DFT results

1. Zr5Sb3As in P6_3/mcm, In dopant on a Sb site, 1 in 12: r2SCAN substitution energy E_sub 0.31 eV
2. Cu2GaAlO4 (copper gallium aluminum oxide) in Imm2, Pb dopant on a Cu site (site 2 of 3), 1 in 8: BLYP (remark: doubtful: it includes the strain energy of another functional's geometry) substitution energy E_sub 1.53 eV
3. Sc3GaAl2N6 in P3m1, C substituting for N (site 6 of 6), 1 in 18: HSE06 substitution energy E_sub 3.91 eV
4. In7GaAs7Sb in Cm, Zn dopant on an In site (site 1 of 5), 1 in 14: r²SCAN+SOC (remark: doubtful: it includes the strain energy of another functional's geometry) substitution energy E_sub 0.59 eV
5. intermetallic MgPt3 in Cmmm, Cd dopant on a Mg site, 1 in 8: r²SCAN+rVV10 substitution energy E_sub 1.17 eV
6. CdZnGeO4 in I212121, Sn substituting for Ge, 1 in 4: HSE06 (remark: doubtful: it includes the strain energy of another functional's geometry) substitution energy E_sub 1.37 eV
7. In6As5Sb in C2, Fe dopant on an In site (next to 4 As), 1 in 24: PBEsol substitution energy E_sub 1.75 eV
8. Au2Sn2Sb (gold tin antimonide) in Cmc2_1, Cd dopant on a Sn site (next to 3 Au and 1 Sb), 1 in 12: r²SCAN+rVV10 (remark: doubtful: it includes the strain energy of another functional's geometry) substitution energy E_sub -0.17 eV
9. K2BaCd2Te4 (potassium barium cadmium telluride) in P-1, Hg dopant on a Cd site, 1 in 6: r2SCAN substitution energy E_sub 0.72 eV
10. YRhPtSi2 (yttrium rhodium platinum silicide) in Cmme, Ca dopant on an Y site, 1 in 6: PET-OMAD-S (machine-learned potential) substitution energy E_sub 0.77 eV
11. ordered Cs2.5K0.5Bi in P-6m2, Na dopant on a K site, 1 in 4: MACE-MPA-0 (machine-learned potential) substitution energy E_sub 0.12 eV
12. Ga4NPAs2 in Amm2, Si dopant on an As site, 1 in 8: PBEsol substitution energy E_sub 1.25 eV